Simulation summary

dissociation of adsorbed HCHO into adsorbed HCO and H on Ir(111) at an EtCp precoverage of 1.9 nm⁻², cell cross-section 1.61 nm^2 by rev-vdW-DF2 (remark: the saddle is mainly another motion than the bond's breaking) -> r(C···H) of the scissile bond in the transition structure 1.18 Å, ν_imag of the transition state (magnitude, slab frozen) 145 cm⁻¹, Bader charge on the adsorbate in the transition state (net) -0.52 e, ZPVE correction to the forward barrier height -0.09 eV
amorphous Ga2O3, O atom (bonded to 2 Ga; 3.21 Å from the defect) at interstitial H (charge +1; as a hydroxyl; nearest metals Ga at 2.4 Å, Ga at 2.7 Å, Ga at 3.1 Å, Ga at 3.3 Å and Ga at 3.3 Å) by LAK on r2SCAN geometries (remark: such values missed their lab check; a learned potential made the glass) -> ¹⁷O quadrupole coupling constant (C_Q) 5.36 MHz
reaction RhCl(CO)2* → RhCl(CO)* + CO* on Si-terminated MnP-type RhSi(011) (axes b < a < c) precovered with 7.6 CH3 per nm², cell cross-section 1.58 nm^2 by optB88-vdW//rev-vdW-DF2 (remark: the same calculation in rev-vdW-DF2 missed its lab check on clean surfaces' barriers; the layer rearranges into a higher form than its reference, and a lower one may exist; the search may have missed a lower arrangement of the layer; the barrier may be far too high, as the top wasn't joined to the reactant; no saddle, as the path falls straight to the products) -> energy of the highest point on the proposed path relative to the gas-phase reactant -1.44 eV
NbN [P-6m2, no. 187], zirconium diffusing by the vacancy mechanism, occupying the Nb lattice site, associated with a missing Nb atom by r2SCAN (remark: not checked against measurements) -> solute–vacancy binding enthalpy at 0 K (positive when the pair is bound) 0.42 eV
holmium-doped ZrO2 in the polar Pca2_1 phase, Ho on 6.25% of cation sites with compensating V_O on 1.56% of O sites, σ = 0, Zr30Ho2O63 SQS (one configuration), monodomain, direction 1 = longest axis, direction 3 = +P defined from the fluorite structure by PBEsol (remark: not checked against measurements) -> piezoelectric tensor element e33 -1.40 C m⁻², piezoelectric tensor element e31 -1.15 C m⁻², piezoelectric tensor element e32 -1.66 C m⁻², piezoelectric tensor element e15 -0.18 C m⁻², piezoelectric tensor element e24 0.76 C m⁻²
gaseous Ru(vtms)(CO)3⁻, doublet, rearranged, anion of: tricarbonyl(vinyltrimethylsilane)ruthenium by ωB97X-D3(BJ) -> Hirshfeld charge q(Ru) 0.21 e, Hirshfeld spin population on the Ru atom 0.56
In-Ga-Zn oxide (amorphous, 2:1:3 metal atomic ratio), In atom (with a share of the trapped electrons; neighbours O at 2.10, 2.15, 2.22 and 2.37 Å; nearest metal Zn at 2.77 Å; 1.71 Å from the defect) at an O vacancy (charge 0; the missing O was bonded to 2 In, 1 Ga and 1 Zn; nearest metals In at 1.7 Å, Zn at 1.9 Å, Ga at 2.1 Å, In at 2.7 Å and Zn at 3.7 Å) by LAK on r2SCAN geometries (remark: such values missed their lab check, which had only other elements; a learned potential made the glass) -> ¹¹⁵In quadrupolar coupling constant C_Q -201 MHz, electric field gradient asymmetry parameter 0.71
BCl3 adsorbed on hydroxylated tetragonal SrTiO3(001), SrO-ended, with 3.3 OH that bridge two Sr and 3.3 lattice OH per nm², coverage 0.83 per nm², intact by r2SCAN+rVV10 (remark: the real surface's reconstruction is left out; the surface is metastable, as it has a lower form; at best metastable, as a reacted form is lower in r2SCAN+rVV10; a bond of the surface opens) -> Bader charge on the adsorbate (net, positive for electron loss) -0.07 e, vacuum-level change caused by the adsorbate 1.26 eV
monoclinic ZrO2, interstitial hydrogen next to tantalum substituting for zirconium, C1-symmetric defect with net charge -1 by PBEsol at r2SCAN's lattice -> length of the defect's H-Ta bond 1.809 Å
wurtzite GaN [P63mc], Ge on Ga's site next to interstitial N, charge +1, C1 but nearly Cs symmetry, local vibrational mode: the 3rd highest of 4, mostly of atoms other than the defect's N by PBEsol at r2SCAN's lattice (remark: may lie within the host's longitudinal optical band) -> harmonic frequency 748 cm⁻¹
SiH3SiH2SiH2 on Si-terminated tetragonal MoSi2(112) with 1.8 C6H6 nm⁻² preadsorbed, cell cross-section 1.65 nm^2 by RPBE//rev-vdW-DF2 (remark: the same calculation in rev-vdW-DF2 missed its lab check on clean surfaces; an adsorbed state may be short-lived) -> formation energy w.r.t. SiH4(g) + H2(g) 0.21 eV
amorphous In-Ga-Zn oxide (In:Ga:Zn = 10:1:1), O vacancy (charge +1; the missing O was bonded to 4 In; nearest metals In at 2.2 Å, In at 2.3 Å, In at 2.4 Å and In at 2.7 Å) by HSE06 (remark: not checked against measurements; a learned potential made the glass; it may ionize in a larger cell) -> energy measured from the midpoint of the two neighbouring charge states' energies (never thermodynamically stable if positive) 1.40 eV